Calculated properties

PET-OMat-S+D3(BJ) (machine-learned potential) run on trigonal PtSn2Zr2S10 [P-3m1], P = 1.5 GPa (remark: without LO-TO splitting) finished: highest phonon wavenumber at q = 0 (without LO–TO splitting) = 372 1/cm